Simulation summary

Mn2FeOsSi8 (space group I4/mmm, no. 139) was studied in HSE06, where its volume equals 13.0 Å³ per atom.
Within PBEsol, Nb2VAu9 (space group P-3m1, no. 164) is found to have a volume of 17.2 Å³ per atom.
Pb5GeTe6 (space group C2/m, no. 12) was studied in r2SCAN, where its volume equals 33.5 Å³ per atom.
PdCu2Al (space group F-43m) was studied in BEEF-vdW, where its volume equals 13.6 Å³ per atom.